{"formula": "monoclinic silver carbonate", "xc": "r²SCAN", "elastic constant (C11) [GPa]": 61.6, "elastic constant (C12) [GPa]": 44.1, "elastic constant (C13) [GPa]": 56.4, "elastic constant (C22) [GPa]": 165, "elastic constant (C23) [GPa]": 96.6, "elastic constant (C33) [GPa]": 129}
{"formula": "C12H19Cl2N3OPd", "sg": "P-1", "xc": "r2SCAN+rVV10 shifted to the HSE06 gap", "refractive index at long wavelengths": 1.70, "electronic permittivity": 2.88, "refractive index at 589 nm": 1.72, "birefringence at long wavelengths": 0.098, "birefringence at 589 nm": 0.105, "Abbe number": 37}